Formula	Symmetry	System	Functional	Plasma frequency of the conduction electrons [eV]
Li2CaBi2	I4/mmm	wavelength: 633, thickness: 10	r²SCAN, from the optical spectrum	4.96
SrCu2Si	R-3m	-	r²SCAN, from the optical spectrum	5.12
Ti2B	Cmcm	-	r²SCAN, from the optical spectrum	2.84
Ca2IrSiI	R3m	wavelength: 633, thickness: 10	r²SCAN, from the optical spectrum	4.14
LuPt2Si	P63/mmc	wavelength: 633, thickness: 10	PBEsol, from the optical spectrum	4.80
ZrMoSi	Pnma	-	r²SCAN, from the optical spectrum	3.03
NaPtB	Cmce	-	r²SCAN, from the optical spectrum	4.58
Li2In3	P4/mbm	-	r²SCAN, from the optical spectrum	6.58